formula	space group	system	method	result	expt.
Ge$_9$SnSi$_2$	Cm	+1.5% [010] uniaxial strain	r²SCAN	mean atomic volume 23.4 Å³/atom	-
ZrN (zirconium nitride)	P6$_3$/mmc	[11$\bar{2}$0]–[0001] shear strain: +1.5%	LDA	computed band gap E$_g$ 0.00 eV	unstrained ZrN (NaCl type, Fm-3m): band gap 0 eV (a metal, no gap)